| formula | system | theory | remark | reaction enthalpy at 298 K [eV] |
|---|---|---|---|---|
| the reaction 3 Al(CH3CH(CH2)CH3)3(g) + Ni(EtCp)2(g) → NiAl3(s) + 2 cyclo[C(CHCH3)CHCHCHCH](g) + 9 CH3C(CH2)CH3(g) + 11/2 H2(g) | - | ωB97M-V with measured sublimation enthalpies and rev-vdW-DF2's formation energy of the solid | this method missed its lab check | 6.19 |
| reaction Ru(PhEt)(chd)(g) + 35/4 O2(g) → Ru(s) + C6H6(g) + 8 CO2(g) + 9/2 H2(g) + 3/2 H2O(g) | PhEt: ethylbenzene, chd: 1,3-cyclohexadiene | ωB97M-V with measured sublimation enthalpies | this method missed its lab check | -37.04 |
| reaction 2 Co(CO)3(NO)(g) + SiHCl3(g) + 3 H2(g) → Co2Si(s) + 6 CO(g) + N2(g) + 3 HCl(g) + 2 H2O(g) | - | ωB97M(2) with measured sublimation enthalpies and rev-vdW-DF2's formation energy of the solid | the same calculation in ωB97M-V missed its lab check | 2.55 |
| reaction RuCl2(CO)3(g) + Al(CH3)3(g) → RuAl(s) + 1/2 C2H6(g) + 2 CH3Cl(g) + 3 CO(g) | - | CCSD(T) with measured sublimation enthalpies and rev-vdW-DF2's formation energy of the solid | - | 0.03 |
| the reaction Co(CO)3(NO)(g) + 4 SiH3Cl(g) → CoSi2(s) + 2 SiCl2(g) + 3 CO(g) + 6 H2(g) + NO(g) | - | ωB97M(2) with measured sublimation enthalpies and rev-vdW-DF2's formation energy of the solid | the same calculation in ωB97M-V missed its lab check | 5.41 |
| reaction 1/2 [Cu(iPr-amd)]2(g) + 1/2 AlH3(N(CH3)3)(g) → Cu(s) + 1/2 AlH2(iPr-amd)(g) + 1/2 HiPr-amd(g) + 1/2 N(CH3)3(g) | HiPr-amd: N,N'-diisopropylacetamidine, iPr-amd: N,N'-diisopropylacetamidinate | ωB97M-V with measured sublimation enthalpies | this method missed its lab check | -0.86 |
| the reaction TiCl4(g) + 8 SiH2I2(g) → TiSi2(s) + 4 SiI4(g) + 2 SiCl2(g) + 8 H2(g) | - | ωB97M(2) with measured sublimation enthalpies and rev-vdW-DF2's formation energy of the solid | the same calculation in ωB97M-V missed its lab check | 2.06 |
| the reaction Rh(Me-amd)(CO)2(g) → Rh(s) + CH3NC(CH3)NCH2(g) + 2 CO(g) + 1/2 H2(g) | Me-amd: N,N'-dimethylacetamidinate | ωB97M-V with measured sublimation enthalpies | this method missed its lab check | 1.14 |
| WCl5(g) + 5 SiH(CH3)3(g) → W(s) + 5 SiCl(CH3)3(g) + (5/2) H2(g) | - | CCSD(T) with measured sublimation enthalpies | - | -5.30 |